Within r²SCAN+rVV10, a Nb3W2Si3C(001) slab (C2/m, No. 12) is found to have a surface energy of 2.70 J/m2.

Within r²SCAN+rVV10, a Ba11Ca6MgB12N24(010) slab (Cm, No. 8) (remark: perhaps lowered by a distortion) is found to have a surface energy of 1.09 J/m2.